Computed values

r²SCAN run on ordered Ga0.75Al0.25P0.25As0.75 in Pmm2 (remark: without LO-TO splitting) finished: maximum zone-center phonon frequency (no LO-TO splitting) = 418 cm-1
HSE run on K2Al2SeS3 in P1 (remark: doubtful: it includes the strain energy of another functional's geometry) finished: mixing energy relative to KAlS2 and KAlSe2 in the C2 structure = -2.039 meV atom⁻¹
MACE-MPA-0 (machine-learned potential) run on Ti3Ir2NiSi3 in P-62m finished: VRH shear modulus G = 72.80 GPa, Hill Young's modulus E_H = 191.7 GPa, elastic modulus C11 = 337.4 GPa, elastic modulus C12 = 172.4 GPa, elastic modulus C13 = 133.3 GPa, elastic modulus C33 = 164.7 GPa
DFT-LDA run on K2Al2Po3Te in Fmm2 finished: bulk modulus = 24 GPa
rVV10 run on PtZr2S3Se3 in P3m1 (remark: doubtful: the gap is so narrow that the bands may be inverted) finished: electron band mass = 0.57 m₀
MACE-MPA-0 (machine-learned potential) run on ordered Ta0.8Nb0.2 in R-3m finished: E_f = 0.00 eV per atom
GGA-PBEsol run on HfPt3B in Pm-3m, on the lattice of HfRh3B finished: average DOS within approximately ±0.2 eV of the Fermi level = 0.727 states/eV per atom
r2SCAN+D3(BJ) run on Pt3SSe5 in R3 finished: atomic volume = 20.7 Å³ per atom